Computed values

[r²SCAN] Sc2FeSi2 (C2/m): compression modulus = 110 GPa